Computed values

[WC] Ca3 Mg4 (I4/mmm) (remark: doubtful: it includes the strain energy of another functional's geometry): formation energy from the elements = -0.05 eV/atom
[DFT (LDA)] Bi1 Pt4 Sb3 Se4 (Cm) (remark: doubtful: it includes the strain energy of another functional's geometry): formation energy from the elements = -0.31 eV/atom
[PET-OMat-S (machine-learned potential)] Ag3 Cs1 Se2 (C2/m): formation energy from the elements = -0.44 eV/atom
[PET-MAD-S 1.6 (machine-learned potential)] Pb1 Po2 Sn1 (R-3m): formation energy from the elements = -0.17 eV/atom
[MACE-MPA-0 (machine-learned potential)] Rh8 W1 (I4/mmm): formation energy from the elements = -0.14 eV/atom
[optB88-vdW] Al1 N2 W1 (P3m1) (remark: doubtful: it includes the strain energy of another functional's geometry): formation energy from the elements = -0.96 eV/atom
[DFT-r2SCAN] O9 Pb1 Si4 (P-6c2): formation energy from the elements = -2.78 eV/atom
[DFT-PBEsol] Ca4 In3 (R-3): formation energy from the elements = -0.45 eV/atom
[DFT-PBEsol] Ag2 Ga1 Sn1 Sr1 (Imm2): formation energy from the elements = -0.36 eV/atom
[r²SCAN+D3(BJ)] ErHCl (R-3m): formation energy from the elements = -1.82 eV/atom
[optB88-vdW] In2 Pd1 Pt2 Sn1 Y3 (Amm2) (remark: doubtful: it includes the strain energy of another functional's geometry): formation energy from the elements = -1.02 eV/atom
[OFR2] CoSbS (P21/c) (remark: doubtful: it includes the strain energy of another functional's geometry): formation energy from the elements = -0.46 eV/atom
[DFT-PBEsol] Au6CuIn2 (P42/mnm): formation energy from the elements = -0.12 eV/atom
[DFT-PBEsol] Ag2 Al1 Cu4 (R3m): formation energy from the elements = 0.06 eV/atom
[DFT-HSE06] Al1 La4 S1 Sb1 Se1 (P-1): formation energy from the elements = -1.54 eV/atom
[DFT-HSE06] Pt3 W1 (P63/mmc) (remark: doubtful: it includes the strain energy of another functional's geometry): formation energy from the elements = -0.27 eV/atom
[DFT-HSE06] Cs4IrS2O2 (P-1) (remark: doubtful: it includes the strain energy of another functional's geometry): formation energy from the elements = -0.99 eV/atom
[DFT-r2SCAN] Fe1 Ga3 Sc4 (P4/mmm): formation energy from the elements = -0.50 eV/atom
[DFT-PBEsol] Hf1 S2 Se1 Sn1 Te3 Zr1 (Cm) (remark: doubtful: it includes the strain energy of another functional's geometry): formation energy from the elements = -0.82 eV/atom
[rMS-RPBEl] Au1 La1 (Pnma) (remark: doubtful: it includes the strain energy of another functional's geometry): formation energy from the elements = -0.87 eV/atom
[PET-MAD-S 1.6 (machine-learned potential)] Ta2Rh3 (Fdd2): formation energy from the elements = -0.51 eV/atom
[DFT (LDA)] Nb2 S11 Se1 Ta2 (Pm) (remark: doubtful: it includes the strain energy of another functional's geometry): formation energy from the elements = -1.01 eV/atom
[DFT-r2SCAN] Al5 Cu1 Ir4 (P4/mmm): formation energy from the elements = -0.88 eV/atom
[DFT-r2SCAN] Cu1 S4 Sc8 Se2 Zn1 (C2/m): formation energy from the elements = -1.55 eV/atom
[DFT-PBEsol] As3 N2 Ni4 Sb1 Sr4 (P1): formation energy from the elements = -0.68 eV/atom
[r²SCAN+D3(BJ)] Bi5 S4 Sb1 Te5 (Cm): formation energy from the elements = -0.29 eV/atom
[PET-OMat-S (machine-learned potential)] Fe1 Ni1 Pd1 Pt1 (I-4m2): formation energy from the elements = -0.15 eV/atom
[MACE-MPA-0+D3(BJ) (machine-learned potential)] Ge1 Sb1 Se1 (C2/m), two-dimensional structure, layer number N = 1: formation energy from the elements = 0.05 eV/atom
[DFT-r2SCAN] Sn5SiC2 (Pm): formation energy from the elements = 0.67 eV/atom
[vdW-DF-cx] Ca1 Ir1 Mn1 O4 (P2/m): formation energy from the elements = -1.87 eV/atom
[AM05] As2 Ge1 Hg2 P2 Sn1 (C2) (remark: doubtful: it includes the strain energy of another functional's geometry): formation energy from the elements = -0.09 eV/atom
[DFT (LDA)] HgZn3Se4 (Pmn21) (remark: doubtful: it includes the strain energy of another functional's geometry): formation energy from the elements = -0.47 eV/atom